Simulation summary

monoclinic scandium aluminum indium nitride Sc4AlInN6 in No. 8 / DFT-PBEsol (remark: doubtful: it includes the strain energy of another functional's geometry) / mixing energy relative to Sc5InN6 and Al5InN6 in the C2/m structure 39.11 meV atom⁻¹
monoclinic scandium aluminum indium nitride Sc3Al2InN6 in No. 8 / DFT-HSE06 (remark: doubtful: it includes the strain energy of another functional's geometry) / mixing energy relative to Sc5InN6 and Al5InN6 in the C2/m structure 65.54 meV atom⁻¹